{"formula": "Al₄CuRu", "sg": "Cmmm", "case": "(100) biaxial strain, ε_∥ = +2%, ε_⊥ = 0", "xc": "DFT (PBE)", "near-Fermi-level density of states (DOS, window half-width ≈ 0.2 eV) [states/eV per atom]": 0.317}